Calculated properties

Within HSE06 hybrid DFT, an O vacancy with Mg in place of Hf beside it near the interface of amorphous HfO2 on amorphous In2O3 (0.0 Å deep in a-HfO2, measured from interface 1) (remark: one site in one model; shallow levels aren't counted) is found to have a preferred charge state for a Fermi level at the valence band top of amorphous In2O3 of 2 e and a stable charge state at the CBM of amorphous In2O3 of 0.00 e. Within HSE06 on r2SCAN+rVV10 geometries, Gd-doped layered hexagonal Ga0.75Sc0.25N (2.08% of cation sites, layers held flat) (cell and ions relaxed to zero stress, single Ga35Sc12GdN48 SQS cell) (remark: not checked against measurements) is found to have a relative energy with respect to the wurtzite phase of 269.3 meV per formula unit.